First-principles data

a-InGaZnO4 (cooling rate 3 K/ps), O atom (neighbours Ga at 1.88 Å (which has 4 O), In at 2.22 Å (6 O), In at 2.28 Å (5 O), In at 2.31 Å (6 O)), no defects, quench #2, broadening = 1 eV, energy calibrated to expt. ZnO peak
functional: r2SCAN with a full core hole
remark: not checked against measurements; a learned potential made the glass
cross section at the 1st of 2 maxima in the O K-edge NEXAFS spectrum: 1.28 Mb
O K-edge XAS peak cross-section (peak 2 of 2): 1.03 Mb